DFT results

We ran HISS on tetragonal GaAl4N2P3(100) surface in I-4m2 (5.4 Å film) (remark: doubtful: so small a gap may close between the k-points) and found that its theoretical E_gap is 0.06 eV.

We ran hybrid DFT (HSE06) on the (11-20) surface of Ta2RuCoSi2 in R-3m (5.9 Å film) and found that its theoretical E_gap is 0.00 eV.

When a (100) slab of YSc2Sb3 (about 8 Å thick ({110} on the underlying cubic axes)) is calculated with DFT (r2SCAN), the theoretical E_gap is 0.00 eV.

We ran HISS+SOC on trigonal Ba2Zn2O2SeTe(11-20) surface in P3m1 (10.5 Å film) and found that its theoretical E_gap is 3.00 eV.